Simulation summary

When Ge1 Mn6 Sn5 Y1 (P-6m2, No. 187) is calculated with PBEsol (remark: doubtful: it includes the strain energy of another functional's geometry), the energy of mixing from YMn6Sn6 and YMn6Ge6 in the P6/mmm structure is 24.25 meV/atom.